| formula | symmetry | case | method | remark | result |
|---|---|---|---|---|---|
| RbAgZnS2 | Cmme | - | optB88-vdW | - | atomic volume 24.9 Å^3/atom |
| (100)-oriented PtSiS surface | #29 | 11.5 Å thick film | r2SCAN | doubtful | calculated minimum direct band gap 0.532 eV |
| AgMo<sub>7</sub> | #12 | Li atom occupying an Ag lattice site, substitution level 1/4 | HSE06 | - | electronic DOS in a window of about ±0.4 eV centered on the Fermi energy 0.504 states/eV per atom |
| Bi<sub>3</sub>SbSe<sub>3</sub>Te<sub>3</sub> | #8 | neutral F in an interstitial position, 30-atom supercell | rVV10 | - | calculated maximum bandgap in the neighbourhood of the Fermi energy 0.274 eV; calculated HOMO-LUMO gap 0.000 eV |
| (100)-oriented Al<sub>3</sub>CoRu<sub>2</sub> surface | #129 | 4.1 Å thick film | r2SCAN | - | net magnetization 0.38 μB per atom |
| Pt5NiGeSi2 | C2 | neutral Pt-on-Ge antisite, 36-atom cell | LDA | - | electronic DOS in a window of about ±0.4 eV centered on the Fermi energy 0.368 states/eV per atom |
| Ti2NSb | P63/mmc | - | BEEF-vdW | - | electronic DOS in a window of about ±0.2 eV centered on the Fermi energy 0.523 states/eV per atom |
| (001)-oriented CuNiTe surface | #129 | 17.3 Å thick film | HSE06 | - | vacuum work function 4.47 eV |
| HfSc<sub>14</sub>Mg | #123 | neutral Sc vacancy defect (site 3 of 5), relative to the pure elements, supercell of 32 atoms | r2SCAN | - | formation enthalpy 1.94 eV |
| Ti<sub>2</sub>HfTe<sub>6</sub> | - | Bi atom occupying a Ti lattice site in a sheet, substitution level 1/8 | PBEsol | - | vacuum work function 4.86 eV |
| SnGeSi<sub>4</sub> | #156 | neutral Ge vacancy defect (next to 1 Ge and 3 Si), relative to the pure elements, supercell of 36 atoms | PET-OMat-S (machine-learned potential) | - | formation enthalpy 0.33 eV |
| Al<sub>3</sub>CrHf<sub>3</sub>Ge<sub>2</sub> | #157 | neutral Hf self-interstitial, 27-atom supercell | PBEsol | - | displacement d<sub>max</sub> of the most displaced host atom 2.646 angstrom |
| Al<sub>16</sub>Rh<sub>7</sub>Ti<sub>6</sub> | #225 | Cd atom occupying an Al lattice site (9-fold site), substitution level 1/16 | HSE06 | - | electronic DOS in a window of about ±0.4 eV centered on the Fermi energy 0.405 states/eV per atom |
| (001)-oriented GaSc<sub>4</sub>N<sub>5</sub> surface | #71 | 7.8 Å thick film | PET-OMat-S (machine-learned potential) | - | surface formation energy 2.86 J/m² |
| (001)-oriented RuLa<sub>5</sub>Te<sub>4</sub> surface | #87 | 12.8 Å thick film | r2SCAN | - | ⟨d<sub>NN</sub>⟩ 2.964 angstrom; separation of the film's two opposite outermost atomic planes 9.962 angstrom; shortest interatomic distance 2.393 angstrom |
| Ag2HgSiSe2Te2 | C2 | - | HSE12s | - | calculated electronic band gap 1.34 eV |